MS2 predicts that Ba2SrNb2O8 (space group R-3m) (remark: doubtful: it includes the strain energy of another functional's geometry) has a mixing enthalpy with respect to R-3m Ba3Nb2O8 and R-3m Sr3Nb2O8 of 16.09 meV atom⁻¹.